Computed values

With r2SCAN+rVV10 with HSE06 band edges, we obtain for Fm-3m NaBr(110) on Pm-3m BaSnO3(110), fit 3 a barrier height for holes going from NaBr to BaSnO3 of -0.605 eV and a barrier height for electrons going from BaSnO3 to NaBr of 2.15 eV.

Calculations on trigonal Si3N4(10-10)/c-BN(110) with r2SCAN+rVV10 with HSE06 band edges yield a barrier height for holes going from Si3N4 to BN of 0.351 eV and a barrier height for electrons going from BN to Si3N4 of 0.702 eV.

Calculations on zircon-type HfSiO4(101)/cubic C(100) with r2SCAN+rVV10 with HSE06 band edges yield a barrier height for holes going from HfSiO4 to C of -2.69 eV.

With r2SCAN+rVV10 with HSE06 band edges, we obtain for wurtzite-derived Mg2PN3(100)/tetragonal MgF2(101) a barrier height for holes going from Mg2PN3 to MgF2 of 4.65 eV and a barrier height for electrons going from MgF2 to Mg2PN3 of 0.172 eV.

Calculations on cubic KMgF3(100)/tetragonal InGaAs2(100) [zincblende (110)] with r2SCAN+rVV10 with HSE06 band edges yield a barrier height for holes going from KMgF3 to InGaAs2 of -4.71 eV and a barrier height for electrons going from InGaAs2 to KMgF3 of 4.53 eV.

Calculations on Pnma SrGd2O4(001) on Pnma P2O5(100) with r2SCAN+rVV10 with HSE06 band edges (remark: 4f levels left out) yield a barrier height for holes going from SrGd2O4 to P2O5 of 5.07 eV and a barrier height for electrons going from P2O5 to SrGd2O4 of 2.55 eV.

Calculations on half-Heusler DyNiSb(110)/orthorhombic GeSe(001) with r2SCAN+rVV10 with HSE06 band edges (remark: 4f levels left out) yield a barrier height for holes going from DyNiSb to GeSe of -0.0905 eV and a barrier height for electrons going from GeSe to DyNiSb of -0.990 eV.

Calculations on monoclinic Cu2SiS3(010)/cubic ErNiSb(110) with r2SCAN+rVV10 with HSE06 band edges (remark: 4f levels left out) yield a barrier height for holes going from Cu2SiS3 to ErNiSb of -0.838 eV and a barrier height for electrons going from ErNiSb to Cu2SiS3 of 1.27 eV.